MnFe7Pt3Ni3 (space group P4mm), Zn substituting for Fe (site 6 of 7), 14.3% Zn by r2SCAN meta-GGA → average DOS within approximately ±0.4 eV of the Fermi level 0.640 states/eV per atom, degree of spin polarisation around E_F -54.02 %, M_tot per cell 24.93 μB, largest on-site spin moment 3.540 μB
CsIrS2 (space group P63/mmc), (11-20) surface plane, 7.5 Å thick by r2SCAN meta-GGA → calculated lowest direct bandgap 0.855 eV
La2SnSe5 (space group Pbam), (100) surface plane, 8.1 Å thick by DFT (PBEsol) → E_vac − E_CBM 5.28 eV
YInBi2 (space group P4/mmm), (110) surface, 5.9 Å film by r2SCAN meta-GGA → vacuum work function 3.98 eV
SnSiGe2 (space group P-4m2), neutral vacancy on the Sn sublattice, 32-atom simulation cell, with respect to the elemental phases by DFT (PBEsol) (remark: doubtful) → defect formation enthalpy ΔH_f 1.73 eV
Cs2IrFCl5 (space group I4mm), (100) surface plane, 7.1 Å thick by r2SCAN+D3(BJ) → E_vac − E_CBM 5.76 eV
ScZrP2 (space group P4/mmm), (110) surface plane, 7.9 Å thick by HSE06 hybrid DFT → vacuum work function 3.59 eV
InGa2As2Sb (space group P1) by DFT (PBEsol) (remark: doubtful: it relaxed to a cell whose proportions differ from the given one's by over 8%) → VRH shear modulus G 31.88 GPa, VRH Young's modulus 80.71 GPa, Hill-averaged Poisson ratio 0.266, speed of sound (longitudinal, polycrystalline) 4.253 km s⁻¹, isotropic aggregate V_S 2.401 km s⁻¹, θ_D from the mean sound velocity 267.3 K
MgHgI2 (space group R-3m) by DFT (PBEsol) → average volume per atom 40.8 Å3/atom
NpSe (space group Fm-3m), (110) surface, 10.1 Å film by r2SCAN meta-GGA (remark: doubtful: the cell isn't fully relaxed) → average DOS within approximately ±0.2 eV of the Fermi level 0.540 states/eV per atom, degree of spin polarisation around E_F 55.61 %, largest on-site spin moment 3.972 μB
Si3C (space group R3), neutral vacancy on the Si sublattice (site 1 of 5), 48 atoms/cell by EV93 (remark: doubtful: a label or description may not fit the structure that was computed) → calculated largest energy gap near the Fermi level 0.527 eV, calculated gap between the highest occupied and lowest unoccupied levels 0.000 eV
Nb2CSe2 (space group P-3m1), nanosheet, thickness 1 layer by vdW-DF-C09 → average DOS within approximately ±0.2 eV of the Fermi level 0.189 states/eV per atom